DFT results

[r2SCAN+rVV10] antipolar orthorhombic (Pbca) Hf0.5Zr0.5O2 with Ce on 12.5% of the cation sites, clamped to the polar phase's (111) plane at +2% biaxial strain, in its own lowest orientation, one quasi-random Hf14Zr14Ce4O64 cell: average Bader charge per Ce atom = 2.41 e, average Bader charge per Hf atom = 2.73 e, average Bader charge per Zr atom = 2.69 e, average Bader charge per O atom = -1.34 e